Computed values

elemental silicon-I, pair made of interstitial fluorine and a substitutional platinum impurity (F_i–Pt_Si), charge 0, spin 1/2, about Cs symmetry, nucleus: Si with 4 Si at 2.33 to 2.36 Å, 3.86 Å from the atom with the most spin, mean of 2 alike by r2SCAN on HSE06 geometries (remark: sensitive to the k-mesh; the isotropic part lacks core polarization) → isotropic hyperfine interaction with the ²⁹Si nucleus -24.5 MHz, ²⁹Si anisotropic hyperfine parameter b (with A∥ = a + 2b) -3.20 MHz